| formula | space group | method | ΔHf [eV atom⁻¹] |
|---|---|---|---|
| Cd3PCl3 | P-3m1 | r2SCAN+rVV10 | -0.97 |
| BaCuS4 | P4/m | r2SCAN+rVV10 | -0.90 |
| Li3CuCl4 | Pm-3m | r2SCAN+rVV10 | -1.71 |
| CaYbIn4 | P-6m2 | DFT-r2SCAN | -0.58 |
| Ac2CuSe | Cmcm | DFT-r2SCAN | -1.09 |
| CuBSe2 | P-4m2 | DFT-HSE06 | -0.13 |
| PdTl | P6/mmm | r2SCAN+rVV10 | -0.24 |
| K2ZrWO6 | Fm-3m | DFT-r2SCAN | -2.77 |
| TaMoSe2S2 | P-6m2 | rev-vdW-DF2 | -0.91 |
| KI3Cl2 | P21/m | DFT-r2SCAN | -0.83 |
| Na2Ti5C3O4 | R-3m | DFT-r2SCAN | -2.03 |
| LiTlI2 | P63/mmc | r2SCAN+rVV10 | -1.01 |
| CaLa2GeBr4 | P-3m1 | r2SCAN+rVV10 | -1.94 |
| LaCd2 | P6/mmm | DFT-r2SCAN | -0.42 |
| Hf2Be2Zn | Cmmm | DFT-r2SCAN | -0.23 |
| Nb2Te | P4/mmm | r2SCAN+D4 | -0.34 |
| Cs2Cu3Se3 | Cm | r2SCAN+rVV10 | -0.68 |
| CuSe2Cl | P21/c | r2SCAN+rVV10 | -0.38 |
| RhBi | Pnma | DFT-r2SCAN | -0.19 |
| Rh3PbSn2 | P6/mmm | DFT-r2SCAN | -0.40 |
| CaCu4Al | Cmmm | DFT-PBEsol | -0.20 |
| LiCdGaF6 | P-31c | DFT-r2SCAN | -2.81 |
| Fe3Pd | Fm-3m | DFT-PBE | 0.08 |
| K (potassium) | P63/mmc | r2SCAN+rVV10 | 0.00 |